[DFT (r2SCAN)] rhombohedral Ta₆NbCo₆ (R-3m): energy of formation = -0.14 eV/atom
[DFT (r2SCAN)] monoclinic Pd₄CuIn (C2/m), Vac_Pd⁰ center (next to 3 Cu, 2 In and 7 Pd), periodic cell with 36 atoms: density of states within about 0.4 eV of the Fermi level = 0.471 states/eV per atom
[PET-OMAD-S (machine-learned potential)] monoclinic Cs₂Pb₂IBr₅ (Cm): shear modulus (Hill average) = 6.84 GPa, Young's modulus (Hill average) = 18.00 GPa, highest zone-centre vibration of the computed cell = 138.6 cm⁻¹, energy of mixing from CsPbI3 and CsPbBr3 in the Cmcm structure = 1.684 meV/atom, Poisson's ratio (Hill average) = 0.315, longitudinal speed of sound in a polycrystal = 2.206 km/s
[rVV10] monoclinic AsP (P2/m), two-dimensional crystal, thickness of 2 layers: cleavage energy = 0.45 J/m2
[DFT (r2SCAN)] Sn4PtS3Se7 (Cm), sheet, 2 layers: hole mass (harmonic mean over directions) = 0.525 m_e
[DFT (r2SCAN)] orthorhombic TiW₂NbO₈ (Pmm2), Pd_W center (site 2 of 2), 1 in every 4 substituted: substitution energy = -0.57 eV
[SevenNet-0 (machine-learned potential)] orthorhombic MnFe₂Ge₃ (Cmmm), In_Ge center (site 2 of 2), 1 in every 18 substituted: substitution energy = 0.65 eV
[DFT (r2SCAN)] hexagonal Zr₃Ir₂RhAl₃(10-10) surface (P-62m), 12.2 Å thin film: surface energy = 2.20 J/m2
[SG4] tetragonal AuCu₂GeTe₄ (I-42m): density of states within about 0.4 eV of the Fermi level = 0.429 states/eV per atom
[HSE12s+SOC] OsTlOCl4, N substituting for O in a sheet, 1 in 4: density of states within about 0.4 eV of the Fermi level = 0.155 states/eV per atom
[hybrid DFT (HSE06)] tetragonal Zn₅S₂Te₃(100) surface (I-4m2), 6.2 Å thin film (remark: doubtful: the cells may differ in a second way, such as a distortion that only some of them made, so their differences needn't come from the stated change): calculated smallest direct gap = 2.275 eV
[DFT (LDA)] delafossite CuGaO2 (R-3m), Re substituting for Ga, 25% Re: net spin moment of the cell = 2.013 μB, largest spin moment on one atom = 1.645 μB
[DFT (r2SCAN)] rhombohedral Pd₁₂CuSn₆ (R-3), Vac_Sn⁰ center, periodic cell with 38 atoms: density of states within about 0.4 eV of the Fermi level = 0.363 states/eV per atom
[DFT (r2SCAN)] trigonal Mo₂CuAl₉ (P312), Cᵢ⁰ center, periodic cell with 36 atoms: density of states within about 0.4 eV of the Fermi level = 0.328 states/eV per atom
[rev-vdW-DF2] trigonal TaMo₃S₃Se₅ (P3m1), Mo_Se⁰ center (site 2 of 5), periodic cell with 36 atoms: density of states within about 0.4 eV of the Fermi level = 0.350 states/eV per atom
[HISS] rhombohedral V₃Cr₄(11-20) surface (R3m), 6.1 Å thin film: calculated band gap = 0.00 eV